Simulation summary

| crystal | symmetry | expt. | functional | result |
|---|---|---|---|---|
| Na4BeO3 | Imm2 | - | HSE | atomic volume 12.3 Å³/atom |
| C2H5S2Cl9 | P1, No. 1 | - | r²SCAN+D4 | net magnetization 0.00 μ_B/atom |
| HoPt3 | Pm-3m, No. 221 | - | GGA-PBE | mass density 17.97 g cm⁻³; total density of states (TDOS) at EF 0.80 per eV per atom |
| tellurium dioxide | P-42_1c, No. 114 | TeO2 (P41212): formation enthalpy -77.58 kcal/mol, or -1.121 eV/atom (291 K) | HSE | heat of formation -0.92 eV/atom |